First-principles data

Compound, System, Theory, Remark, Result
the reaction Si2H6* → SiH3SiH2* + H* on Si-terminated NbSi2(10-12) precovered with 7.8 CH3 per nm², 1.53 nm² cell, RPBE//rev-vdW-DF2, "the surface itself rearranges; the layer rearranges into a higher form than its reference, and a lower one may exist; may include a further rebuilding of the surface; any barrier to entering the layer is left out; only an estimate, as no saddle converged", transition-state energy relative to the gas-phase reactant 1.07 eV
reaction MoH2Cp2* → MoH2(cyclo[CCHCHCHCH])(Cp)* + H* on Mo(110) precovered with 11.4 O per nm², 1.75 nm² surface supercell, RPBE//rev-vdW-DF2, "the layer has a lower arrangement that the search missed; the barrier may be far too high, as the path may not begin at the reactant's lowest pose", transition-state energy relative to the gas-phase reactant 1.07 eV
the reaction CH3CH2I* → C2H5* + I* on Ru(0001) precovered with 2.5 acac per nm², "1.59 nm² cell, acac: acetylacetonate", RPBE//rev-vdW-DF2, any barrier to entering the layer is left out, transition-state energy relative to the gas-phase reactant 1.32 eV
SiCl4* → SiCl3* + Cl* on Si-terminated TaSi2(10-12) with 11.8 Si/nm² preadsorbed, 1.53 nm² surface supercell, RPBE//rev-vdW-DF2, DFT didn't follow the whole path, transition-state energy relative to the gas-phase reactant 0.92 eV
Si3H8* → SiH3SiH2* + SiH3* on tetragonal MoSi2(112) (Si-terminated) with 8.1 Cl/nm² preadsorbed, 1.24 nm² surface supercell, r2SCAN+rVV10//rev-vdW-DF2, "the same calculation in rev-vdW-DF2 missed its lab check on clean surfaces' barriers; the layer has a lower arrangement that the search missed; the surface itself rearranges; the layer rearranges into a higher form than its reference, and a lower one may exist; may include a further rebuilding of the surface; DFT didn't follow the whole path", "transition-state energy relative to the gas-phase reactant 2.45 eV; transition-state energy relative to that on the clean surface, both referenced to the gas phase 2.48 eV"
reaction Ni(iPr-amd)2* → Ni(iPr-amd)* + iPr-amd* on Al-terminated NiAl(100), "iPr-amd: N,N'-diisopropylacetamidinate", r2SCAN+rVV10//rev-vdW-DF2, "the same calculation in rev-vdW-DF2 missed its lab check; the path may rise further; only an estimate, as no saddle converged", transition-state energy relative to the gas-phase reactant -0.77 eV
CH3CH2OH* decomposition to CH3CH2O* + H* over Rh(111) in the presence of coadsorbed ethylcyclopentadienyl (EtCp) at 1.9 nm⁻², 1.57 nm² surface supercell, optB88-vdW//rev-vdW-DF2, the same calculation in rev-vdW-DF2 missed its lab check on clean surfaces' barriers; any barrier to entering the layer is left out, transition-state energy relative to the gas-phase reactant -0.03 eV
reaction NiCp(NO)* → Ni(Cp)* + NO* on Si-terminated NiSi2(111) precovered with 2.6 N(CH3)2 per nm², 1.15 nm² surface supercell, RPBE//rev-vdW-DF2, -, transition-state energy relative to the gas-phase reactant 1.06 eV
reaction Cu(P(CH3)3)(Cp)* → Cu(cyclo[CCHCHCHCH])(P(CH3)3)* + H* on Al/Cu-terminated θ-CuAl2(101), -, r2SCAN+rVV10//rev-vdW-DF2, the same calculation in rev-vdW-DF2 missed its lab check, transition-state energy relative to the gas-phase reactant -0.84 eV
surface reaction IrCl(CO)3_ads → IrCl(CO)2_ads + CO_ads on Ir(111) with an Al precoverage of 11.6 × 10¹⁴ atoms/cm², 1.03 nm² surface supercell, RPBE//rev-vdW-DF2, "the search may have missed a lower arrangement of the layer; the path may rise further; only an estimate, as no saddle converged; further bonds break past the saddle", transition-state energy relative to the gas-phase reactant 0.65 eV
reaction Ti(CH3)2Cp2* → Ti(cyclo[CCHCHCHCH])(CH3)2(Cp)* + H* on Si-terminated C54-TiSi2(111) precovered with 8.8 Cl per nm², 1.82 nm² surface supercell, RPBE//rev-vdW-DF2, "the barrier may be far too high, as the path may not begin at the reactant's lowest pose; the surface itself rearranges; counts from the reactant's rearranged layer; the top may be too high, as its layer is in a higher form than the reactant's; may include a further rebuilding of the surface", transition-state energy relative to the gas-phase reactant 3.97 eV
reaction Ti(CH3)Cl3* → Ti(CH2)Cl3* + H* on Al-terminated γ-TiAl(110) precovered with 6.6 C2H5 per nm², 1.37 nm² surface supercell, optB88-vdW//rev-vdW-DF2, "the same calculation in rev-vdW-DF2 missed its lab check on clean surfaces' barriers; the surface itself rearranges; the layer rearranges into a higher form than its reference, and a lower one may exist; may include a further rebuilding of the surface", transition-state energy relative to the gas-phase reactant 2.22 eV